Computed values

AlB3N4 (space group P-4m2) (+3% uniaxial strain along [110]) was studied in G0W0+BSE, where its refractive index at 589 nm including excitonic effects equals 2.157.
Measurements on CaC2 (I4/mmm) find a refractive index of 1.75. CaC2 (space group P4_2/mnm) was studied in G0W0+BSE, where its refractive index at 589 nm including excitonic effects equals 1.906.